At the PET-OMat-S (machine-learned potential) level, rhombohedral Ir3Sc4 (R-3m) shows a C44 of 55.87 GPa, a Poisson's ratio (Voigt–Reuss–Hill average) of 0.341, a longitudinal sound velocity vl (polycrystalline) of 4.447 km s⁻¹, a vt (polycrystal) of 2.184 km s⁻¹ and an elastic-constant Debye temperature TD of 274.1 K.
According to SevenNet-0 (machine-learned potential), trigonal AlAuNiZr (P-3m1) has a C44 of 29.64 GPa, a Poisson's ratio (Voigt–Reuss–Hill average) of 0.403, a longitudinal sound velocity vl (polycrystalline) of 4.335 km s⁻¹, a vt (polycrystal) of 1.746 km s⁻¹ and an elastic-constant Debye temperature TD of 229.1 K.
According to PET-MAD-S 1.6 (machine-learned potential), tetragonal GaMgRu (I4mm) has a C44 of 74.01 GPa, a Poisson's ratio (Voigt–Reuss–Hill average) of 0.187, a longitudinal sound velocity vl (polycrystalline) of 4.884 km s⁻¹, a vt (polycrystal) of 3.031 km s⁻¹ and an elastic-constant Debye temperature TD of 400.9 K.
According to DFT (LDA), rhombohedral Br2CaHg (R-3m) (remark: doubtful: it relaxed to a cell whose proportions differ from the given one's by over 8%) has a C44 of -1.28 GPa.
According to MACE-MPA-0 (machine-learned potential), trigonal Cr3N6W2Zr (P312) has a C44 of 117.4 GPa, a highest Γ-point phonon frequency of the simulation cell of 580.2 cm-1, a Poisson's ratio (Voigt–Reuss–Hill average) of 0.317, a longitudinal sound velocity vl (polycrystalline) of 6.883 km s⁻¹, a vt (polycrystal) of 3.561 km s⁻¹ and an elastic-constant Debye temperature TD of 557.4 K.
According to EAM (force field), rhombohedral CoCu3Ni3 (R3m) has a C44 of 57.07 GPa, a Poisson's ratio (Voigt–Reuss–Hill average) of 0.301, a longitudinal sound velocity vl (polycrystalline) of 5.183 km s⁻¹, a vt (polycrystal) of 2.767 km s⁻¹ and an elastic-constant Debye temperature TD of 409.8 K.
According to SevenNet-0 (machine-learned potential), Cu2BiO4 (I41/a) has a C44 of 38.62 GPa, a Poisson's ratio (Voigt–Reuss–Hill average) of 0.365, a longitudinal sound velocity vl (polycrystalline) of 4.815 km s⁻¹, a vt (polycrystal) of 2.218 km s⁻¹ and an elastic-constant Debye temperature TD of 325.6 K.
According to MACE-MPA-0 (machine-learned potential), tetragonal Ga3Ni2Ru (P4/mmm) has a C44 of 70.64 GPa, a Poisson's ratio (Voigt–Reuss–Hill average) of 0.343, a longitudinal sound velocity vl (polycrystalline) of 5.152 km s⁻¹, a vt (polycrystal) of 2.520 km s⁻¹ and an elastic-constant Debye temperature TD of 358.8 K.